Simulation summary

[r2SCAN meta-GGA] Sr2AuIn [Amm2]: density of electronic states g(E) within roughly 0.2 eV on either side of the Fermi level = 0.776 states/eV per atom, mean Fermi speed = 4.139 10⁵ m/s, Hill shear modulus = 12.25 GPa, Hill Young's modulus EH = 32.68 GPa, νH = 0.334, longitudinal wave speed cL in a polycrystal = 2.817 km/s
[vdW-DF2] LaPt₄NiGa₂ [R-3m]: density of electronic states g(E) within roughly 0.2 eV on either side of the Fermi level = 0.718 states/eV per atom
[r2SCAN meta-GGA] BaHgZn₂ [R3m]: density of electronic states g(E) within roughly 0.2 eV on either side of the Fermi level = 0.702 states/eV per atom, mean Fermi speed = 4.528 10⁵ m/s
[r2SCAN+SOC] Ru₂AgCu₃ [Amm2], uniaxial strain ε = +3% along [001]: density of electronic states g(E) within roughly 0.2 eV on either side of the Fermi level = 1.042 states/eV per atom, strain energy per atom = 4.680 meV/atom, applied uniaxial stress (σ > 0 for tension) = 3.440 GPa
[r2SCAN meta-GGA] L10 AuCu, -1.5% equibiaxial strain in (100): density of electronic states g(E) within roughly 0.2 eV on either side of the Fermi level = 0.285 states/eV per atom, mean Fermi speed = 11.83 10⁵ m/s, strain energy per atom = 2.762 meV/atom, mean in-plane stress (negative in compression) = -1.546 GPa
[optB88-vdW] K₂Li₂CuPdS₄ [Cm]: density of electronic states g(E) within roughly 0.2 eV on either side of the Fermi level = 0.249 states/eV per atom
[DFT (PBEsol)] Sc5SnS4 [I4/m]: density of electronic states g(E) within roughly 0.2 eV on either side of the Fermi level = 0.443 states/eV per atom
[r2SCAN meta-GGA] PdTe₂ [P-3m1], (10-10) in-plane biaxial strain of +3%, no out-of-plane cell relaxation: density of electronic states g(E) within roughly 0.2 eV on either side of the Fermi level = 0.457 states/eV per atom, mean Fermi speed = 5.822 10⁵ m/s, strain energy per atom = 13.85 meV/atom, mean in-plane stress (negative in compression) = 2.756 GPa
[rVV10] ZrSnSe2Te2 [P2/m]: density of electronic states g(E) within roughly 0.2 eV on either side of the Fermi level = 0.449 states/eV per atom, Hill shear modulus = 10.71 GPa, Hill Young's modulus EH = 28.92 GPa, νH = 0.351
[DFT (PBEsol)] IrPtGe₂Si₂ [R-3m]: density of electronic states g(E) within roughly 0.2 eV on either side of the Fermi level = 0.213 states/eV per atom
[DFT-LDA] Mn₃AlB₄ [Pmmm]: density of electronic states g(E) within roughly 0.2 eV on either side of the Fermi level = 0.480 states/eV per atom, degree of spin polarisation around EF = 14.73 %, maximum spin magnetic moment on a single atom = 1.353 μB, magnetocrystalline anisotropy per atom (positive favours an easy axis over an easy plane) = 0.016 meV/atom, uniaxial magnetocrystalline anisotropy constant Ku (positive for easy axis) = 0.309 MJ/m³, orbital contribution to the magnetic moment of the most magnetic element = -0.002 μB
[DFT (PBEsol)] Mo3Co4Sn2 [P-3m1], +1.12% shear strain between [1-100] and [0001]: density of electronic states g(E) within roughly 0.2 eV on either side of the Fermi level = 1.094 states/eV per atom, degree of spin polarisation around EF = -28.26 %, maximum spin magnetic moment on a single atom = 1.328 μB, strain energy per atom = 0.140 meV/atom, σ_shear = 0.281 GPa
[DFT-LDA] Mo₂GeSe₆ [C2/m]: density of electronic states g(E) within roughly 0.2 eV on either side of the Fermi level = 0.289 states/eV per atom
[DFT-LDA] VNi₇ [Fm-3m], +1% equibiaxial strain in (001): density of electronic states g(E) within roughly 0.2 eV on either side of the Fermi level = 1.341 states/eV per atom, degree of spin polarisation around EF = -21.33 %, maximum spin magnetic moment on a single atom = 0.318 μB
[r2SCAN meta-GGA] Ni₂CoSn [F-43m]: density of electronic states g(E) within roughly 0.2 eV on either side of the Fermi level = 0.890 states/eV per atom, mean Fermi speed = 3.836 10⁵ m/s, degree of spin polarisation around EF = -54.00 %, maximum spin magnetic moment on a single atom = 1.637 μB
[DFT (PBEsol)] Zr₃PO [R-3]: density of electronic states g(E) within roughly 0.2 eV on either side of the Fermi level = 0.428 states/eV per atom